Mg2Pd8Zn in Cmmm, Cd incorporated on the Mg sublattice (Cd_Mg), sublattice concentration 1/6 | r2SCAN | substitution energy: 0.72 eV
Cu2ZnSnS4 in I-4, Rh incorporated on the Sn sublattice (Rh_Sn), sublattice concentration 1/4 | r2SCAN | substitution energy: 1.16 eV